r²SCAN+SOC gives hole carriers in ximengite (bismuth phosphate) a maximum S²σ/τ at 300 K of 9.9 ×10¹⁰ W/(m K² s), a maximum S²σ/τ at 600 K of 15 ×10¹⁰ W/(m K² s) and a maximum S²σ/τ at 900 K of 17 ×10¹⁰ W/(m K² s).

HSE06+SOC gives electrons in RhSbAs (space group P21/c) a maximum S²σ/τ at 300 K of 22 ×10¹⁰ W/(m K² s), a maximum S²σ/τ at 600 K of 61 ×10¹⁰ W/(m K² s) and a maximum S²σ/τ at 900 K of 95 ×10¹⁰ W/(m K² s).

HSE06+SOC gives hole carriers in MgHfWO6 (space group P42nm) a maximum S²σ/τ at 300 K of 5.9 ×10¹⁰ W/(m K² s), a maximum S²σ/τ at 600 K of 15 ×10¹⁰ W/(m K² s) and a maximum S²σ/τ at 900 K of 24 ×10¹⁰ W/(m K² s).

HSE06+SOC gives holes in Ti3Pt4Sb4 (space group I-42m) a maximum S²σ/τ at 300 K of 19 ×10¹⁰ W/(m K² s), a maximum S²σ/τ at 600 K of 42 ×10¹⁰ W/(m K² s) and a maximum S²σ/τ at 900 K of 53 ×10¹⁰ W/(m K² s).